orthorhombic SrGa2Te2Se2 (space group Cccm, orthorhombic) by r2SCAN+rVV10 -> distance to the next valence band 0.15 eV
NaAuI6 (space group P-1) by r2SCAN+rVV10 -> field gradient Vzz (Na) 0.61 ×10²¹ V/m², field gradient's asymmetry (Na) 0.17, quadrupole coupling size (Na) 1.53 MHz, highest NQR line (Na) 0.767 MHz